DFT results

Crystal, Theory, Shortest distance across [Å], Interface dipole [eV]
"rhombohedral Bi3Se4(0001)/hexagonal ZnS(10-10) [4H polytype], coincidence cell 3", r2SCAN+rVV10, 2.63, -0.647
cubic Fe(100)/orthorhombic BaTiO3(100), r2SCAN+rVV10, 1.90, -1.14
rhombohedral Pt3Te4(0001)/cubic Rb2PbCl6(111), r2SCAN+rVV10, 3.56, -0.948
orthorhombic IrSi(011)/rhombohedral InSe(0001), r2SCAN+rVV10, 2.58, 0.484